Calculated properties

When He migration by the interstitial mechanism in TaC in Fm-3m (at the highest saddle for diffusion in three dimensions, He next to 2 C and 2 Ta) is calculated with r²SCAN, the d_min(He-C) is 1.84 angstrom, the d_min(He-Ta) is 1.85 angstrom, the separation of the helium atom from the closest ideal He-neighboring carbon lattice site is 1.58 angstrom and the jump length λ of the helium atom is 2.23 angstrom.